Compound & Case & Method & Remark & Result \\
\hline
otherwise H-terminated Si(111) & reaction Ge2H6(g) → Ge2H5* + H* (dissociative adsorption) at two neighbouring top atoms (bare Si and bare Si), periodic surface cell, 1.15 nm² & transition-state theory on rev-vdW-DF2//r2SCAN+rVV10 & r2SCAN+rVV10 missed its lab check on barriers & log₁₀ of the rate of crossing the barrier from the gas, per free site, in s⁻¹, at p = 1 Torr and T = 600 °C 4.2; log₁₀ of the rate of crossing the barrier from the gas, per free site, in s⁻¹, at p = 1 Torr and T = 800 °C 3.8; log₁₀ of the rate of crossing the barrier from the gas, per free site, in s⁻¹, at p = 1 Torr and T = 1000 °C 3.5; log10 k (s⁻¹) for barrier crossing from the adsorbed state, 400 °C 11.5; log10 k (s⁻¹) for barrier crossing from the adsorbed state, 600 °C 11.7; log10 k (s⁻¹) for barrier crossing from the adsorbed state, 800 °C 11.7 \\
α-cristobalite SiO$_2$(101) with 4.9 ≡Si-OH per nm² (one OH per surface Si bearing it) & etch step (*O)2(*S)SiF + HCl(g) → (*O)(*S)SiClF + *OH (HCl breaking the Si-O back bond; S in place of one of the site's O neighbours), 1.63 nm^2 surface supercell & transition-state theory on RPBE//r2SCAN+rVV10 & r2SCAN+rVV10 missed its lab check on barriers & log10 of the rate per vacant site in s⁻¹ for barrier crossing from the gas phase, 1 Torr and 25 °C -24.7; log10 of the rate per vacant site in s⁻¹ for barrier crossing from the gas phase, 1 Torr and 250 °C -13.1; log10 of the rate per vacant site in s⁻¹ for barrier crossing from the gas phase, 1 Torr and 600 °C -6.8 \\